Calculations on Mn$_{4}$FeCo$_{3}$ in Immm with r²SCAN yield a heat of formation of -0.17 eV/atom.
With HSE06 with spin-orbit coupling where it matters, at 300 K, we obtain for Sr$_{3}$Ga$_{2}$O$_{6}$ in R3 (carriers: electrons) a HSE06 electron DOS mass of 0.41 m0.
Calculations on F-43m CdTe(110) on R-3c Al2O3(01-12) with r2SCAN+rVV10 yield a work of separation W$_{sep}$ of 0.536 J/m2, a shortest interatomic distance across the interface of 2.38 angstrom and an interface dipole of 0.322 eV.
With r2SCAN+rVV10 with HSE06 band edges, we obtain for the Pb(110)/CaPtF$_{6}$(11-20) interface, coincidence cell 2 (remark: this method failed a lab check: a barrier's change between two metals on one substrate) an E$_{c}$ − E$_{F}$ at the interface of 1.72 eV and an E$_{F}$ − E$_{v}$ at the interface of 2.93 eV.
Calculations on the CuBr(110)/cubic ZrO$_{2}$(110) interface with r2SCAN+rVV10 with HSE06 band edges yield a valence band step from the substrate to the film of 2.34 eV and a conduction band step from the substrate to the film of -0.464 eV.
With a dielectric-dependent hybrid with spin–orbit coupling, we obtain for an Ag$_{0.5}$Na$_{0.5}$TaO$_{3}$/Sr$_{0.5}$Ca$_{0.5}$Sn$_{0.25}$Ti$_{0.75}$O$_{3}$ heterostructure on a (001) K$_{0.5}$Ag$_{0.5}$TaO$_{3}$ substrate a valence band step from the second layer to the first layer of 0.428 eV, a computed energy gap of the first layer of 3.62 eV and a computed energy gap of the second layer of 3.94 eV.
With r2SCAN+rVV10 with HSE06 band edges, we obtain for the ThNi$_{2}$(0001)/tetragonal HfO$_{2}$(101) interface (remark: this method failed a lab check: a barrier's change between two metals on one substrate) an E$_{c}$ − E$_{F}$ at the interface of 2.46 eV and an E$_{F}$ − E$_{v}$ at the interface of 3.84 eV.
Calculations on the VIr3(110)/LaCrO3(001) contact with r2SCAN+rVV10 with HSE06 band edges (remark: this method failed a lab check: a barrier's change between two metals on one substrate) yield an E$_{c}$ − E$_{F}$ at the interface of 2.45 eV and an E$_{F}$ − E$_{v}$ at the interface of 1.96 eV.
Calculations on a PtSeTe/MoTeS heterobilayer with r2SCAN+rVV10 (remark: unreliable, as it has next to no gap) yield an areal binding energy of 16.7 meV Å⁻², an interlayer distance d of 3.52 angstrom and an interface dipole of -0.254 eV.
With r2SCAN+rVV10 with HSE06 band edges, we obtain for a BN/BiI$_{3}$ heterobilayer (remark: this method failed a lab check: barrier for holes) a valence band step from the top layer to the bottom layer of -0.108 eV.
Calculations on PtS$_{2}$ monolayer/Pt(100) with r2SCAN+rVV10 with HSE06 band edges (remark: this method failed a lab check: a barrier's change between two contacts, against spectra) yield an E$_{c}$ − E$_{F}$ at the interface of 1.20 eV and an E$_{F}$ − E$_{v}$ at the interface of 1.45 eV.
Calculations on a BN/ZnPS$_{3}$ heterobilayer with r2SCAN+rVV10 yield an areal binding energy of 15.5 meV Å⁻², an interlayer distance d of 3.40 angstrom and an interface dipole of -0.110 eV.